Hf3ZrO8 (I-42m) | at 1064 nm, r2SCAN carried to HSE06's gap by Miller's rule | max. d<sub>SHG</sub> (all polarizations parallel, λ = 1064 nm): 0.44 pm/V | powder d<sub>eff</sub> (λ = 1064 nm): 0.32 pm/V | d_eff²/n³ for phase-matched SHG at 1064 nm: 0.01 pm²/V²